DFT results

Task: estimate the LDA result for ScCoTiSi₂ in #12 (remark: doubtful: it includes the strain energy of another functional's geometry).
Answer: formation energy from the elements -0.9 eV atom⁻¹

Task: estimate the PBEsol+D3(BJ) result for InGaS₂ in #156 (using the InGaSe₂ cell parameters).
Answer: hole effective mass m_h* harmonically averaged over directions 0.707 mₑ